DFT results

- Na4PbCTe (R3m, rhombohedral): WC volume 30.1 Å³/atom
- ordered Cs0.5K0.5Br (P-3m1, trigonal), -0.75% biaxial strain in the (0001) plane: PET-OMat-S (machine-learned potential) volume 43.3 Å³/atom